DFT results

At the DFT-PBEsol level, SbGaAl6N8 (Pm) shows a volume of 11.3 Å³ per atom.